First-principles data

formula & case & method & remark & result \\
\hline
rhombohedral lanthanum aluminate & Mg–Sr defect pair (MgAl–SrLa), ground-state configuration in each charge state & HSE06 hybrid DFT & rough, as the host's stress is far from linear; the pair may not be bound; not checked against measurements & pressure coefficient of the transition level's height above the valence band (0/-2) -13 meV/GPa; pressure coefficient of the transition level's depth below the conduction band (0/-2) 4 meV/GPa \\
alpha-quartz silica & Ga–Mg defect pair (GaSi–MgSi), ground-state configuration in each charge state & HSE06 hybrid DFT & depends on the cell's size; not checked against measurements & pressure coefficient of the transition level's height above the valence band (0/-1) 178 meV/GPa; pressure coefficient of the transition level's depth below the conduction band (0/-1) -73 meV/GPa \\